{"formula": "titanium monoaluminide (TiAl)", "sg": "P4/mmm", "case": "free-standing (111) slab, 1.85 nm thick,, 8 atomic layers thick, indices refer to the four-atom unit cell", "xc": "PBEsol on rescaled r2SCAN geometries", "remark": "not checked against measurements", "energy ΔE above the bulk crystalline phase (T = 0 K) [eV atom⁻¹]": 0.203, "effective surface energy γ_eff at 0 K (excess energy per nominal area) [J m-2]": 1.89}